First-principles data

With rVV10, we obtain for a free-standing 2D crystal of TaSnS<sub>4</sub> (P2<sub>1</sub>/m, #11) (layer count 1) (remark: doubtful) a density of states within about 0.2 eV of the Fermi energy of 0.239 states/eV per atom.
Calculations on a neutral As vacancy (V<sub>As</sub>) (site 1 of 6) in Ga<sub>4</sub>PAs<sub>3</sub> (P3m1, #156) (48 atoms per supercell, pure elements as reference) with PET-OMat-S (machine-learned potential) yield a formation energy E<sub>f</sub> of 2.79 eV.
With HSE06, we obtain for a neutral F vacancy (V<sub>F</sub>) (7-fold site) in Pb<sub>7</sub>F<sub>12</sub>Cl<sub>2</sub> (P-6, #174) (42-atom host supercell) a largest displacement of a host atom of 0.371 Å.
Calculations on Ge replacing Sb (Ge<sub>Sb</sub>) in Ba<sub>2</sub>Mg<sub>4</sub>Sn<sub>3</sub>Sb (P-4m2, #115) (1 out of 4) with HSE06 (remark: doubtful) yield a density of states within about 0.4 eV of the Fermi energy of 0.214 states/eV per atom.
Calculations on Cd replacing Ga (Cd<sub>Ga</sub>) in Y<sub>2</sub>Ir<sub>3</sub>GaSi<sub>4</sub> (P-4m2, #115) (1 out of 4) with rev-vdW-DF2 (remark: doubtful: it includes the strain energy of another functional's geometry) yield an energy of substitution of 0.61 eV.
Calculations on Ti replacing Zr (Ti<sub>Zr</sub>) in MgSc<sub>2</sub>Zr (P4/mmm, #123) (1 out of 8) with r²SCAN+SOC yield a density of states within about 0.4 eV of the Fermi energy of 1.013 states/eV per atom.
Calculations on a neutral Nb vacancy (V<sub>Nb</sub>) (site 3 of 3) in TaNb<sub>2</sub>C<sub>3</sub> (C2/m, #12) (36 atoms per supercell, pure elements as reference) with PET-OMat-S (machine-learned potential) yield a formation energy E<sub>f</sub> of 3.75 eV.
Calculations on PtPd<sub>2</sub>Al (101) (I4/mcm, #140) (4.4 Å thick film) with mBEEF yield an E<sub>vac</sub> − E<sub>F</sub> of 5.21 eV.